Computed values

cubic aluminum monophosphide, As_P defect, 1 in 27 by DFT-PBE -> substitution energy 0.36 eV
trigonal PtSeTe (space group P3m1, trigonal), Br_Se defect, 1 in 9 by DFT-PBEsol -> substitution energy 0.38 eV
trigonal Se (space group P3221), As substituting for Se, 1 in 27 by rev-vdW-DF2 (remark: doubtful: it includes the strain energy of another functional's geometry) -> substitution energy 0.18 eV
tetragonal Ba2O6SnTa (space group P4/mmm, tetragonal), Nb_Ta defect, 1 in 4 by DFT-PBE -> substitution energy 0.26 eV